{"compound": "Zn2CdMg", "space_group": "Cmmm, No. 65", "method": "DFT-r2SCAN", "remark": "doubtful", "⟨v_F⟩ [10⁵ m/s]": 11.73}
{"compound": "EuGe2-type BaSi2", "system": "at p = 2 GPa", "method": "PBEsol+SOC", "remark": "doubtful", "⟨v_F⟩ [10⁵ m/s]": 5.675}
{"compound": "PbSnIn2", "space_group": "I-4m2, No. 119", "system": "+2% axial strain along [010] at fixed cross-section", "method": "DFT-PBEsol", "remark": "doubtful", "⟨v_F⟩ [10⁵ m/s]": 9.701}
{"compound": "NiRhLu2", "space_group": "P4/mmm, No. 123", "method": "DFT-HSE06", "⟨v_F⟩ [10⁵ m/s]": 6.951, "polycrystalline shear modulus in the Voigt-Reuss-Hill approximation [GPa]": 45.79, "E_VRH [GPa]": 120.7, "C11 [GPa]": 172.7, "C12 [GPa]": 73.67, "C13 [GPa]": 84.33}
{"compound": "ZnAgLi2", "space_group": "P4/mmm, No. 123", "system": "at p = 6 GPa", "method": "LDA (VWN)", "remark": "doubtful", "⟨v_F⟩ [10⁵ m/s]": 8.864}
{"compound": "Sn2CaSb", "space_group": "P4/mmm, No. 123", "system": "(001) biaxial strain, ε = -3%", "method": "DFT (LDA)", "remark": "doubtful", "⟨v_F⟩ [10⁵ m/s]": 8.154, "energy relative to the unstrained structure [meV/atom]": 13.74}
{"compound": "InPd3", "space_group": "Pm-3m, No. 221", "method": "vdW-DF2", "remark": "doubtful", "⟨v_F⟩ [10⁵ m/s]": 3.058}
{"compound": "AgGa2Ge", "space_group": "P4/mmm", "system": "on the lattice of MgGa2Ge", "method": "DFT-HSE06", "remark": "doubtful", "⟨v_F⟩ [10⁵ m/s]": 12.00}
{"compound": "BaAgCuZn", "space_group": "R3m", "method": "PBEsol+SOC", "remark": "doubtful", "⟨v_F⟩ [10⁵ m/s]": 5.493}
{"compound": "L10 CuAu", "system": "under uniaxial strain of -2.4% in the [001] direction", "method": "GW (G₀W₀@PBE)", "remark": "doubtful", "⟨v_F⟩ [10⁵ m/s]": 10.70}
{"compound": "HfGe", "space_group": "Cmcm, No. 63", "method": "r²SCAN+SOC", "remark": "doubtful", "⟨v_F⟩ [10⁵ m/s]": 4.115}
{"compound": "Rh2MoMg", "space_group": "P4/mmm, No. 123", "method": "DFT-PBEsol", "remark": "doubtful", "⟨v_F⟩ [10⁵ m/s]": 4.916}
{"compound": "CoNb2Ti", "space_group": "Imm2, No. 44", "system": "keeping the TiMo2Co lattice", "method": "optB88-vdW", "⟨v_F⟩ [10⁵ m/s]": 2.450}
{"compound": "InPt2Sc", "space_group": "P4/mmm, No. 123", "method": "DFT-r2SCAN", "remark": "doubtful", "⟨v_F⟩ [10⁵ m/s]": 6.057}
{"compound": "AuAg", "space_group": "P4/nmm, No. 129", "method": "DFT-HSE06", "remark": "doubtful", "⟨v_F⟩ [10⁵ m/s]": 12.85}
{"compound": "CuPdLa2", "space_group": "Fm-3m, No. 225", "method": "DFT-HSE06", "remark": "doubtful", "⟨v_F⟩ [10⁵ m/s]": 4.888}
{"compound": "Pt2NbMg", "space_group": "P4/mmm, No. 123", "method": "DFT-PBEsol", "remark": "doubtful", "⟨v_F⟩ [10⁵ m/s]": 5.976}
{"compound": "SnAs", "space_group": "P6_3/mmc, No. 194", "method": "DFT-HSE06", "remark": "doubtful", "⟨v_F⟩ [10⁵ m/s]": 12.79}
{"compound": "CsCl-type InRh", "space_group": "Pm-3m, No. 221", "method": "optB88-vdW", "⟨v_F⟩ [10⁵ m/s]": 3.708}
{"compound": "ZnAu", "space_group": "P-6m2, No. 187", "system": "keeping the AuAl lattice", "method": "WC", "remark": "doubtful", "⟨v_F⟩ [10⁵ m/s]": 9.526}
{"compound": "RhTi2", "space_group": "I4/mmm, No. 139", "system": "(001) biaxial strain, ε = -3.6%", "method": "DFT-HSE06", "⟨v_F⟩ [10⁵ m/s]": 5.748, "energy relative to the unstrained structure [meV/atom]": 40.93, "mean in-plane stress (negative in compression) [GPa]": -12.23}
{"compound": "GaInZrY", "space_group": "P4mm, No. 99", "system": "keeping the ScZrInGa lattice", "method": "OFR2", "remark": "doubtful", "⟨v_F⟩ [10⁵ m/s]": 3.117}
{"compound": "ScTiNbAu", "space_group": "P4mm", "method": "DFT-r2SCAN", "remark": "doubtful", "⟨v_F⟩ [10⁵ m/s]": 3.143}
{"compound": "CuAl2Mo", "space_group": "P4/mmm, No. 123", "method": "DFT-PBEsol", "remark": "doubtful", "⟨v_F⟩ [10⁵ m/s]": 5.337}